At the PET-OMAD-S (machine-learned potential) level, LaSi4Zr7 (Imma) (dopants on mutually distant sites) shows a pair interaction energy E_int (negative values indicate attraction) of -0.062 eV. According to HSE06 hybrid DFT, AsGe8P7Ru2 (P1) (middle one of the dopant pairs) (remark: doubtful: the reference from which the result counts may be unsound) has a pair interaction energy E_int (negative values indicate attraction) of 0.021 eV.